First-principles data

| Formula | Symmetry | Functional | Result |
|---|---|---|---|
| Sr4MgIn | P4/mmm | DFT (r2SCAN) | resistivity × MFP, worst axis 64.3 ×10⁻¹⁶ Ω m²; spin polarization P of the electric current 9 % |
| La2Pt4GaGe3 | P-4m2 | DFT (r2SCAN) | resistivity × MFP, worst axis 58.2 ×10⁻¹⁶ Ω m² |